When RhSb2Se8 (P-1) is calculated with r2SCAN (remark: doubtful: it includes the strain energy of another functional's geometry), the energy of mixing from Rh3Se8 and Sb3Se8 in the R-3 structure is 29.77 meV/atom.